hydroxylated α-Al2O3(0001), with 15.3 bridging OH per nm², band of the bend of OH bonded to two Al (the 2nd highest in wavenumber of 3 such; 2 modes per cell) at the reacting site before the step O-H* + SiMe2(NMe2)2 → O-SiMe2(NMe2)* + HNMe2, 1.4 nm² cell; r2SCAN+rVV10 (remark: such values missed their lab check in r2SCAN+rVV10; less sure, as it couples to atoms that were held); harmonic wavenumber of the band's lowest mode: 806 cm-1; harmonic wavenumber of the band's highest mode: 818 cm-1